Simulation summary

oxygen interstitial near the heterointerface of an amorphous Al2O3 film on amorphous InGa3Zn2O8, depth of 2.9 Å in amorphous Al2O3 from interface 2, 4 Al neighbor(s) in charge state +2, 3 Al neighbor(s) in charge state -2 / HSE (remark: one site in one model; shallow levels aren't counted; the defect moves or rebonds away from this site) / stable charge with the Fermi level at the VBM of amorphous InGa3Zn2O8 2 e / stable charge with the Fermi level at the CBM of amorphous InGa3Zn2O8 -2 e